First-principles data

freestanding (011)-oriented Hf<sub>0.5</sub>Zr<sub>0.5</sub>O<sub>2</sub> thin film 8 cation layers thick, cut from the ferroelectric orthorhombic Pca2_1 phase, polar axis: c, ordering: alternate Hf and Zr planes, adsorbate loading per face: 1 HF per 37 Å²; one-shot HSE06 on r2SCAN+rVV10 orbitals and geometries (remark: not checked against measurements; the bare film is only metastable; it may have no barrier to the lower form; sensitive to the arrangement of H; only metastable); change in ionization potential relative to the bare film (from the bulk VBM, averaged over both surfaces): 1.74 eV
a Si dangling bond (backed by three Si) near the interface of HfSiO4 on Si(001), 0.5 Å into the Si from interface 2, the lower (001) face of Si against HfSiO4, total charge 0, reaction: Si-H → H in one of that atom's back bonds; DFT-HSE06 (remark: one path at one site in one model; this method missed its lab check); forward reaction barrier: 1.67 eV; E<sub>a</sub>,rev: 0.16 eV; reaction energy ΔE<sub>r</sub> (E<sub>FS</sub> − E<sub>IS</sub>): 1.52 eV
exit-channel complex of the protolysis RhCl(CO)<sub>2</sub>(g) + HBr(g) → RhBr(CO)<sub>2</sub>(g) + HCl(g), in the singlet electronic state; ωB97X-D3(BJ); S − ΣS(free reactants) at 298 K, 1 bar: -143.5 J/(mol K); Hirshfeld partial charge summed over the first reactant's atoms: 0.17 e
IGZO in #10, Mg–Zn defect pair (Mg<sub>Zn</sub>–Zn<sub>Ga</sub>), cation-ordered structure, total magnetic moment 1 μB for q = 0 and 0 μB for q = -1; DD-r2SCAN (remark: such values missed their lab check); E<sub>rel</sub> (q = 0, from the q = -1 geometry): 0.92 eV; mean number of phonons emitted (Huang–Rhys factor) on relaxing in charge state 0 from the charge -1 geometry: 27; effective harmonic phonon energy of the q = 0 potential energy curve in the 0/-1 configuration coordinate diagram: 28 meV; E<sub>rel</sub> (q = -1, from the q = 0 geometry): 1.23 eV; mean number of phonons emitted (Huang–Rhys factor) on relaxing in charge state -1 from the charge 0 geometry: 33; effective harmonic phonon energy of the q = -1 potential energy curve in the 0/-1 configuration coordinate diagram: 33 meV
reaction RhCp(CO)2* → Rh(CO)2* + (Cp)* on Rh(211) precovered with 11.2 H per nm², supercell area of 1.78 nm²; harmonic transition-state theory on optB88-vdW//rev-vdW-DF2 (remark: the same calculation in rev-vdW-DF2 missed its lab check on clean surfaces' barriers; an adsorbate's ring lies on the surface, and has nearly left its metal; only an estimate, as no saddle converged; may be too fast, as any rise to the separated fragments isn't counted); log10(k<sub>f</sub>/s⁻¹) at 200 °C: 6.4; log10(k<sub>f</sub>/s⁻¹) at 300 °C: 7.6; log10(k<sub>f</sub>/s⁻¹) at 400 °C: 8.4
In–N bond scission in InF<sub>2</sub>(H<sub>2</sub>O)-NHIn(OH)<sub>2</sub>(H<sub>2</sub>O), a molecular model of InN, via acidic hydrolysis with H<sub>3</sub>O⁺ in water, explicit solvation by 3 extra waters, 1 molar etchant, hydrolytic mechanism; ωB97M-V/SMD//B3LYP-D4 (remark: this method missed its lab check; includes the metal's uptake of water; the metal may hold too few waters; forms with a further bridge, which can be much lower, were left out); free energy of the pre-reaction complex with respect to the isolated reactants at 25 °C: -82.7 kJ/mol; TS Gibbs energy relative to the separated reactants at 25 °C (In-N breaks, H transfers): -6.0 kJ/mol; relative free energy of the product complex (PC) at 25 °C, with the sum of the isolated reactants set to zero: -81.2 kJ/mol
SiMe3Cl adsorbed on fluorinated bixbyite In2O3(111), with 10.1 F per nm², coverage 0.56 per nm², intact; ωB97M-V//r2SCAN+rVV10 (remark: not checked against measurements; one of several forms of this termination; at best metastable, as a reacted form is lower in r2SCAN+rVV10); adsorption energy (negative if bound): -0.93 eV
(101) surface of α-cristobalite SiO<sub>2</sub> with 4.9 F/nm², ligand transfer F* + CH3OH → OCH3* + HF, which hands OCH3 to a top Si atom (originally bonded to 3 O and 1 F), 1.63 nm² supercell; r2SCAN+rVV10; ΔE<sub>ZPE</sub> for the barrier measured from the adsorbed state: -0.07 eV; zero-point energy correction to the transition-state energy, relative to the separated reactants: -0.03 eV; zero-point vibrational energy correction to the adsorption energy before reaction: 0.05 eV; change in zero-point energy from the separated reactants to the separated products: -0.05 eV
bare Pt(111), Cl atom (in Cl3Si; bonded to Si; one of 3 alike) of the adsorbed product of the step SiCl4 → SiCl3* + Cl*, coverage 0.94 per nm²; RPBE ΔSCF on r2SCAN+rVV10 geometries (remark: not checked against measurements; the program warned about the relaxation's electronic state; the product may have lower forms); Cl 2p3/2 binding energy shift relative to Cl bonded to Si in gas-phase SiCl<sub>4</sub> (work function of the adsorbate-free surface added): -2.36 eV
silicon, Ga–Fe defect pair (Ga<sub>Si</sub>–Fe<sub>i</sub>), most stable configuration of each charge state; DD-r2SCAN; lowest principal elastic dipole moment at charge 0 (positive sign: defect expands the lattice): 3.6 eV; intermediate principal elastic dipole component, charge 0 (sign convention: positive = expansive): 3.6 eV; P<sub>1</sub> in the 0 charge state (elastic dipole principal values ordered P<sub>1</sub> ≥ P<sub>2</sub> ≥ P<sub>3</sub>, positive for dilatation of the crystal): 5.1 eV
outward diffusive transport of B at the mixed Si–Ti termination of TiSi(210), axes b < c < a, 1.0 B atoms/nm², from its most stable site up to 2.15 Å deep to that on the surface; rev-vdW-DF2 + harmonic transition-state theory (remark: not checked against measurements; run without spin, though it may be magnetic; a host atom moved far off its site; the saddle leads to a state with a displaced host atom); base-10 logarithm of the rate constant in s⁻¹ at 200 °C: -9.6; base-10 logarithm of the rate constant in s⁻¹ at 300 °C: -5.6; base-10 logarithm of the rate constant in s⁻¹ at 400 °C: -2.9
an O vacancy with added 2 F near the interface of orthorhombic Hf0.5Zr0.5O2(100) on amorphous Al2O3, 0.0 Å into the amorphous Al2O3 from interface 1; TASK (remark: one site in one model; a metastable level in HSE06; the glass itself may hold the carrier; includes a wider rearrangement of the stack; involves a charge at which the stack's own anions bond to each other; the same calculation in HSE06 missed its lab check); E(+2/+1) − E<sub>v</sub>, orthorhombic Hf<sub>0.5</sub>Zr<sub>0.5</sub>O<sub>2</sub>: 0.66 eV
Si-Ge bond breaking by F⁻(aq) in SiGe modeled as a SiF<sub>3</sub>-Ge(SiH<sub>3</sub>)<sub>3</sub> cluster, microsolvated by 3 extra waters, 1 mol/L etchant, associative route; ωB97M-V/SMD//B3LYP-D4 (remark: this method missed its lab check; no saddle was found, so a constrained structure stands in for it); relative electronic energy of TS1 (Si–F bond forming, separated reactants = 0): -38.8 kJ/mol
titanium in #194, Os diffusing by the vacancy mechanism, substitutional on the Ti site, paired with V_Ti; RPBE on r2SCAN geometries (remark: the same calculation in r2SCAN missed its lab check on differences between solutes; a lower path may be missing); intrinsic diffusion activation energy (equilibrium vacancies): 2.71 eV; Q at fixed vacancy concentration: 0.63 eV
interface-adjacent O vacancy for o-HfO<sub>2</sub>(100) on a-SiO<sub>2</sub>, layer: amorphous SiO<sub>2</sub>, distance from interface 2: 2.1 Å, bonded atoms: 2 Si; DFT-HSE06 (remark: one site in one model); net magnetic moment (spin only) in charge state 0: 0.00 Bohr magnetons; R<sub>min</sub>(Si-Si) across the vacancy (charge 0): 2.40 Å
amorphous 2:1:3 indium-gallium-zinc oxide, Zn atom (bonded to 4 O; 2.83 Å from the defect) at an O vacancy (charge +2; the missing O was bonded to 3 In and 1 Zn; nearest metals In at 2.2 Å, Zn at 2.4 Å, In at 2.4 Å, In at 2.5 Å and Zn at 2.8 Å); DFT-r2SCAN (remark: not checked against measurements; a learned potential made the glass; without the cell's charged background, about 0.2 eV higher per unit of positive charge; with the core hole its sign may differ); initial-state ΔBE(Zn 1s) vs. the Zn mean in the defect-free film: -0.08 eV; change in the atom's initial-state Zn 1s binding energy on introducing the defect: 0.10 eV
the gas-phase dissociation CrO2(NEtMe)2 → CrO(NEtMe)2 + O; r2SCAN-D4//ωB97X-D3(BJ) (remark: not checked against measurements; the double hybrid and the other functionals disagree); BDE at 0 K: 5.71 eV
gas-phase protonolysis TS for GeH<sub>4</sub> + HBr → GeH<sub>3</sub>Br + H<sub>2</sub>, on the singlet surface; ωB97X-D3(BJ); forming H–H bond length: 0.88 Å; MBO(H–H) for the bond being formed: 0.53
aqueous conversion of [Mn(C2H8N2)(OH)(H2O)2]⁺ (distorted trigonal bipyramidal, sextet, ligand bound by 2 amine N) to [Mn(C2H8N2)(OH)(H2O)4]⁺ (octahedral, sextet, ligand bound by 1 amine N), balanced by liquid water; ligand, in any protonation state: ethylenediamine; LC-ωPBE-D3(BJ)/SMD//B3LYP-D4 with no outer waters (remark: not checked against measurements); standard free energy change ΔG° at 25 °C: 34.4 kJ/mol
aqueous cleavage of the Ge-Ge bond of Ge(OH)2-Ge on an edge of a ten-atom cage cut from germanium and capped with H, as on a (100) face (a cluster model of germanium) by F⁻, microsolvated by 3 extra waters, 1 mol/L etchant, associative route; PBE0-D3(BJ)/SMD//B3LYP-D4 (remark: this method missed its lab check); relative free energy of the product complex (PC) at 25 °C, with the sum of the isolated reactants set to zero: 70.5 kJ/mol
monoclinic hafnium oxide, Ca–N defect pair (Ca<sub>Hf</sub>–N<sub>O</sub>), most stable configuration of each charge state; DD-r2SCAN (remark: the supercell may bias an open shell's anisotropy; not checked against measurements); change in formation energy per unit tensile biaxial strain in the (001) plane for charge state +2 with the Fermi level at the valence band maximum: -209 meV/%; strain sensitivity of the charged-state formation energy at the VBM, q = +2, uniaxial tensile stress along [100], signed per unit tensile strain: -45 meV/%
180° wall between polar domains on the (11-20) plane of wurtzite Zn<sub>0.750</sub>Be<sub>0.250</sub>O, armchair-type inversion domain boundary, one disorder realization with 240 sites; HSE06 on r2SCAN+rVV10 geometries (remark: not checked against measurements); domain wall energy: 169 mJ/m²; mean DW migration barrier, planar wall, per step: 184 mJ/m²
(MeCp)Rh(chd) + N<sub>2</sub>H<sub>4</sub> gas-phase protolysis to Rh(NH<sub>2</sub>NH)(chd) + MeCpH, MeCpH: 1-methylcyclopentadiene, chd: 1,3-cyclohexadiene; PBE0-D3(BJ)//ωB97X-D3(BJ) (remark: the same calculation in ωB97M-V missed its lab check on activation energies; the saddle lies below the separated products); Δ‡H at 298 K (singlet PES, referenced to separated reactants): 136.1 kJ/mol
α-alumina in #167, Re substitutional on Al, total magnetization (μB): 2 for q = 0, 1 for q = -1; DD-r2SCAN; (0/-) thermodynamic transition level above the valence band edge: 7.17 eV; (0/-) thermodynamic transition level below the conduction band edge: 2.98 eV